Computed values

Formula	Symmetry	Theory	G-modulus [GPa]	Elastic modulus [GPa]
Zr<sub>4</sub>N<sub>5</sub>	I4/m, tetragonal	DFT-r2SCAN	129	322
NaZnSb2	Pmmn	r²SCAN+rVV10	11	30
CoY<sub>3</sub>O<sub>6</sub>	Cmc2<sub>1</sub>, orthorhombic	DFT-r2SCAN	60	158
Y3CuO	Pnma	DFT-r2SCAN	50	126